DFT results

crystal	case	method	mean electron effective mass [m_e]
beta-silver gallium oxide	(100) biaxial strain, ε = -0.5%	TM	0.23